Computed values

compound; symmetry; functional; calculated band gap E_g [eV]
Mg3ScAlN4; P21/c; DFT-r2SCAN; 2.44